Computed values

a-Ta0.9Al0.1O2.06N0.23/4H-SiC gate stack | r2SCAN (remark: a learned potential made the glass) | volumetric mass density of the gate dielectric 6.798 g/cc | ε_inf (insulator) 4.043
a-Mg0.6Lu0.4O1.03N0.11/Ge gate stack | r2SCAN (remark: a learned potential made the glass; this method failed its lab check) | volumetric mass density of the gate dielectric 6.290 g/cc | ε_inf (insulator) 3.561
a-Zn0.9Ga0.1O1.05/4H-SiC gate stack | r2SCAN (remark: a learned potential made the glass) | volumetric mass density of the gate dielectric 5.375 g/cc | ε_inf (insulator) 4.199
a-Ta2Ti2O9/ML MoS2 gate stack | r2SCAN (remark: a learned potential made the glass; this method failed its lab check) | volumetric mass density of the gate dielectric 5.246 g/cc | ε_inf (insulator) 4.205
a-Y0.9Hf0.1O1.55/InAs gate stack | r2SCAN (remark: a learned potential made the glass; this method failed its lab check) | volumetric mass density of the gate dielectric 5.398 g/cc | ε_inf (insulator) 3.821
a-Ta0.9Si0.1O2.45/Ge gate stack | r2SCAN (remark: a learned potential made the glass; this method failed its lab check) | volumetric mass density of the gate dielectric 6.318 g/cc | ε_inf (insulator) 3.670
a-Be2In2O5/GaN gate stack | r2SCAN (remark: a learned potential made the glass) | volumetric mass density of the gate dielectric 5.186 g/cc | ε_inf (insulator) 3.635
amorphous Ta2O5 on GaSb | r2SCAN (remark: a learned potential made the glass; this method failed its lab check) | volumetric mass density of the gate dielectric 6.855 g/cc | ε_inf (insulator) 3.909
a-Si0.7Ge0.3O2/4H-SiC gate stack | r2SCAN (remark: a learned potential made the glass) | volumetric mass density of the gate dielectric 2.598 g/cc | ε_inf (insulator) 2.217
amorphous Be0.7Y0.3O1.15 on GaN | r2SCAN (remark: a learned potential made the glass) | volumetric mass density of the gate dielectric 3.701 g/cc | ε_inf (insulator) 3.163
amorphous Ta0.7La0.3O2.2 on Si | r2SCAN (remark: a learned potential made the glass; this method failed its lab check) | volumetric mass density of the gate dielectric 7.265 g/cc | ε_inf (insulator) 4.108
amorphous Si1O1.71N0.19 on GaAs | r2SCAN (remark: a learned potential made the glass; this method failed its lab check) | volumetric mass density of the gate dielectric 2.292 g/cc | ε_inf (insulator) 2.270
a-P0.5Si0.5O1.37N0.59/GaN gate stack | r2SCAN (remark: a learned potential made the glass) | volumetric mass density of the gate dielectric 2.231 g/cc | ε_inf (insulator) 2.463
a-BO0.33N0.78/Ge gate stack | r2SCAN (remark: a learned potential made the glass; this method failed its lab check) | volumetric mass density of the gate dielectric 1.763 g/cc | ε_inf (insulator) 2.884
a-In2O3/InP gate stack | r2SCAN (remark: a learned potential made the glass; this method failed its lab check) | volumetric mass density of the gate dielectric 6.756 g/cc | ε_inf (insulator) 4.664
a-Al2Hf2O7/4H-SiC gate stack | r2SCAN (remark: a learned potential made the glass) | volumetric mass density of the gate dielectric 6.537 g/cc | ε_inf (insulator) 3.517
a-ScYO3/4H-SiC gate stack | r2SCAN (remark: a learned potential made the glass) | volumetric mass density of the gate dielectric 4.396 g/cc | ε_inf (insulator) 3.976
a-Si0.6Ga0.4O1.8/4H-SiC gate stack | r2SCAN (remark: a learned potential made the glass) | volumetric mass density of the gate dielectric 2.981 g/cc | ε_inf (insulator) 2.413
amorphous Mg0.9Al0.1O1.05 on 4H-SiC | r2SCAN (remark: a learned potential made the glass) | volumetric mass density of the gate dielectric 2.874 g/cc | ε_inf (insulator) 2.842
a-Sc2Zr2O7/GaN gate stack | r2SCAN (remark: a learned potential made the glass) | volumetric mass density of the gate dielectric 4.495 g/cc | ε_inf (insulator) 4.318
a-Sn0.7La0.3O1.85/GaN gate stack | r2SCAN (remark: a learned potential made the glass) | volumetric mass density of the gate dielectric 6.226 g/cc | ε_inf (insulator) 3.986
amorphous Mg0.6Hf0.4O0.85N0.37 on SiGe | r2SCAN (remark: a learned potential made the glass; this method failed its lab check) | volumetric mass density of the gate dielectric 6.297 g/cc | ε_inf (insulator) 4.193
a-Ga0.6Zn0.4O1.3/Si gate stack | r2SCAN (remark: a learned potential made the glass; this method failed its lab check) | volumetric mass density of the gate dielectric 5.067 g/cc | ε_inf (insulator) 3.596
a-Hf0.6Si0.4O2/GaN gate stack | r2SCAN (remark: a learned potential made the glass) | volumetric mass density of the gate dielectric 5.675 g/cc | ε_inf (insulator) 3.046